{"compound": "α-PbO2-type GeO2", "system": "relaxed to zero stress", "method": "DFT-LDA", "remark": "the same calculation in r2SCAN+rVV10 missed its lab check; the α-PbO2-type cell's phonons weren't tested", "total energy with respect to the rutile phase [meV per formula unit]": 90.8}
{"compound": "TiO₂ (brookite, 3 Ce in place of Ti per 8 f.u. cell)", "system": "single quasi-random supercell, zero stress", "method": "GGA-PBEsol", "remark": "the same calculation in r2SCAN+rVV10 missed its lab check; the brookite cell is partly reconstructed; these methods wrongly put other TiO2 phases below rutile; the brookite cell's phonons weren't tested", "total energy with respect to the rutile phase [meV per formula unit]": -98.9}
{"compound": "anatase TiO2 with 3 Hf for Ti in 8 formula units", "system": "one quasi-random cell, stress-free", "method": "r²SCAN+rVV10", "remark": "this method missed its lab check; these methods wrongly put other TiO2 phases below rutile", "total energy with respect to the rutile phase [meV per formula unit]": 1.2}
{"compound": "Sc-doped anatase TiO₂ with 2 Sc substituting for Ti and 1 oxygen vacancy per 16 formula units", "system": "relaxed to zero stress, lowest-energy configuration sampled", "method": "GGA-PBEsol", "remark": "the same calculation in r2SCAN+rVV10 missed its lab check; the rutile cell can't hold a distortion that may lower it; these methods wrongly put other TiO2 phases below rutile", "total energy with respect to the rutile phase [meV per formula unit]": -44.7}
{"compound": "In-doped α-PbO₂-type TiO₂ (2 In_Ti + 1 V_O per 12 f.u.)", "system": "relaxed to zero stress, lowest-energy configuration sampled", "method": "GGA-PBEsol", "remark": "the same calculation in r2SCAN+rVV10 missed its lab check; the rutile cell can't hold a distortion that may lower it; these methods wrongly put other TiO2 phases below rutile; the α-PbO2-type cell's phonons weren't tested", "total energy with respect to the rutile phase [meV per formula unit]": -23.3}
{"compound": "anatase TiO₂:Hf (4 Hf_Ti per 8 f.u.)", "system": "single quasi-random supercell, zero stress", "method": "GGA-PBEsol", "remark": "the same calculation in r2SCAN+rVV10 missed its lab check; these methods wrongly put other TiO2 phases below rutile", "total energy with respect to the rutile phase [meV per formula unit]": -62.5}
{"compound": "Ca-doped anatase TiO₂ with 1 Ca substituting for Ti and 1 oxygen vacancy per 12 formula units", "system": "relaxed to zero stress, lowest-energy configuration sampled", "method": "HSE06 on r²SCAN+rVV10 geometries", "remark": "the same calculation in r2SCAN+rVV10 missed its lab check; the rutile cell is partly reconstructed; the rutile cell can't hold a distortion that may lower it; these methods wrongly put other TiO2 phases below rutile", "total energy with respect to the rutile phase [meV per formula unit]": -149.3}
{"compound": "brookite TiO₂ supercell of 8 formula units with 2 Ti replaced by La and 1 O removed", "system": "relaxed to zero stress, lowest-energy configuration sampled", "method": "GGA-PBEsol", "remark": "the same calculation in r2SCAN+rVV10 missed its lab check; the rutile cell is probably only metastable; the rutile cell is partly reconstructed; the brookite cell is probably only metastable; the brookite cell is partly reconstructed; these methods wrongly put other TiO2 phases below rutile; the brookite cell's phonons weren't tested", "total energy with respect to the rutile phase [meV per formula unit]": -121.7}
{"compound": "α-PbO2-type TiO2", "system": "relaxed to zero stress", "method": "GGA-PBEsol", "remark": "the same calculation in r2SCAN+rVV10 missed its lab check; these methods wrongly put other TiO2 phases below rutile; the α-PbO2-type cell's phonons weren't tested", "total energy with respect to the rutile phase [meV per formula unit]": -22.4}
{"compound": "brookite TiO2 with 2 Zn for Ti and 2 O vacancies in 8 formula units", "system": "relaxed to zero stress, lowest-energy configuration sampled", "method": "GGA-PBEsol", "remark": "the same calculation in r2SCAN+rVV10 missed its lab check; the rutile cell is probably only metastable; these methods wrongly put other TiO2 phases below rutile; the brookite cell's phonons weren't tested", "total energy with respect to the rutile phase [meV per formula unit]": -112.8}
{"compound": "brookite TiO2 with 2 Ca for Ti and 2 O vacancies in 8 formula units", "system": "lowest arrangement found, stress-free", "method": "DFT-LDA", "remark": "the same calculation in r2SCAN+rVV10 missed its lab check; the rutile cell is probably only metastable; the rutile cell is partly reconstructed; the brookite cell is probably only metastable; the brookite cell is partly reconstructed; these methods wrongly put other TiO2 phases below rutile; the brookite cell's phonons weren't tested", "total energy with respect to the rutile phase [meV per formula unit]": -122.1}
{"compound": "anatase TiO2 with 2 Y for Ti and 1 O vacancy in 12 formula units", "system": "lowest arrangement found, stress-free", "method": "HSE06 on r²SCAN+rVV10 geometries", "remark": "the same calculation in r2SCAN+rVV10 missed its lab check; the rutile cell can't hold a distortion that may lower it; these methods wrongly put other TiO2 phases below rutile", "total energy with respect to the rutile phase [meV per formula unit]": -93.5}
{"compound": "(La, Cl)-codoped TiO₂ in the α-PbO₂ structure (1 La_Ti + 1 Cl_O in 8 f.u.)", "system": "relaxed to zero stress, lowest-energy configuration sampled", "method": "GGA-PBEsol", "remark": "the same calculation in r2SCAN+rVV10 missed its lab check; the α-PbO2-type cell is partly reconstructed; these methods wrongly put other TiO2 phases below rutile; the α-PbO2-type cell's phonons weren't tested", "total energy with respect to the rutile phase [meV per formula unit]": 18.7}
{"compound": "α-PbO2-type TiO2 with 1 Be for Ti and 2 F for O in 8 formula units", "system": "lowest arrangement found, stress-free", "method": "GGA-PBEsol", "remark": "the same calculation in r2SCAN+rVV10 missed its lab check; the α-PbO2-type cell is partly reconstructed; these methods wrongly put other TiO2 phases below rutile; the α-PbO2-type cell's phonons weren't tested", "total energy with respect to the rutile phase [meV per formula unit]": -19.2}
{"compound": "anatase TiO2 with 1 Sr for Ti and 2 interstitial H in 16 formula units", "system": "lowest arrangement found, stress-free", "method": "GGA-PBEsol", "remark": "the same calculation in r2SCAN+rVV10 missed its lab check; the rutile cell can't hold a distortion that may lower it; these methods wrongly put other TiO2 phases below rutile", "total energy with respect to the rutile phase [meV per formula unit]": -70.9}
{"compound": "brookite TiO₂ supercell of 16 formula units with 2 Ti replaced by Dy and 1 O removed", "system": "relaxed to zero stress, lowest-energy configuration sampled", "method": "r²SCAN+rVV10", "remark": "this method missed its lab check; the rutile cell is partly reconstructed; the rutile cell can't hold a distortion that may lower it; the brookite cell is partly reconstructed; these methods wrongly put other TiO2 phases below rutile; the brookite cell's phonons weren't tested", "total energy with respect to the rutile phase [meV per formula unit]": -25.7}
{"compound": "Bi-doped α-PbO₂-type TiO₂ (2 Bi_Ti + 1 V_O per 12 f.u.)", "system": "relaxed to zero stress, lowest-energy configuration sampled", "method": "r²SCAN+rVV10", "remark": "this method missed its lab check; the rutile cell is partly reconstructed; the rutile cell can't hold a distortion that may lower it; the α-PbO2-type cell is partly reconstructed; these methods wrongly put other TiO2 phases below rutile; the α-PbO2-type cell's phonons weren't tested", "total energy with respect to the rutile phase [meV per formula unit]": -119.2}
{"compound": "anatase TiO₂ co-doped with 2 In substituting for Ti and 2 interstitial Li per 8 formula units", "system": "relaxed to zero stress, lowest-energy configuration sampled", "method": "r²SCAN+rVV10", "remark": "this method missed its lab check; these methods wrongly put other TiO2 phases below rutile", "total energy with respect to the rutile phase [meV per formula unit]": 68.3}
{"compound": "brookite TiO2 with 1 Al for Ti and 1 Sb for Ti in 16 formula units", "system": "relaxed to zero stress, lowest-energy configuration sampled", "method": "GGA-PBEsol", "remark": "the same calculation in r2SCAN+rVV10 missed its lab check; these methods wrongly put other TiO2 phases below rutile; the brookite cell's phonons weren't tested", "total energy with respect to the rutile phase [meV per formula unit]": -16.2}
{"compound": "anatase TiO2 with 1 Y for Ti and 1 Cl for O in 8 formula units", "system": "lowest arrangement found, stress-free", "method": "DFT-LDA", "remark": "the same calculation in r2SCAN+rVV10 missed its lab check; these methods wrongly put other TiO2 phases below rutile", "total energy with respect to the rutile phase [meV per formula unit]": 76.6}
{"compound": "baddeleyite-type TiO2 with 4 Zr for Ti in 8 formula units", "system": "single quasi-random supercell, zero stress", "method": "DFT-LDA", "remark": "not checked against measurements; functionals give different forms of the baddeleyite-type cell; these methods wrongly put other TiO2 phases below rutile; the baddeleyite-type cell's phonons weren't tested", "total energy with respect to the rutile phase [meV per formula unit]": -161.5}
{"compound": "α-PbO₂-like TiO₂ with Hf occupying 6 of the Ti sites in 8 formula units", "system": "single quasi-random supercell, zero stress", "method": "r²SCAN+rVV10", "remark": "this method missed its lab check; these methods wrongly put other TiO2 phases below rutile; the α-PbO2-type cell's phonons weren't tested", "total energy with respect to the rutile phase [meV per formula unit]": -64.8}
{"compound": "Nd-doped α-PbO₂-type TiO₂ (2 Nd_Ti + 1 V_O per 12 f.u.)", "system": "relaxed to zero stress, lowest-energy configuration sampled", "method": "HSE06 on r²SCAN+rVV10 geometries", "remark": "the same calculation in r2SCAN+rVV10 missed its lab check; the rutile cell is partly reconstructed; the rutile cell can't hold a distortion that may lower it; the α-PbO2-type cell is partly reconstructed; these methods wrongly put other TiO2 phases below rutile; the α-PbO2-type cell's phonons weren't tested", "total energy with respect to the rutile phase [meV per formula unit]": -116.9}
{"compound": "(Al, F)-codoped TiO₂ in the α-PbO₂ structure (1 Al_Ti + 1 F_O in 16 f.u.)", "system": "relaxed to zero stress, lowest-energy configuration sampled", "method": "HSE06 on r²SCAN+rVV10 geometries", "remark": "the same calculation in r2SCAN+rVV10 missed its lab check; these methods wrongly put other TiO2 phases below rutile; the α-PbO2-type cell's phonons weren't tested", "total energy with respect to the rutile phase [meV per formula unit]": 2.1}